Simulation summary

crystal; symmetry; functional; enthalpy of formation [eV atom⁻¹]
GeIrPdSi; Pmn21; r2SCAN+rVV10; -0.54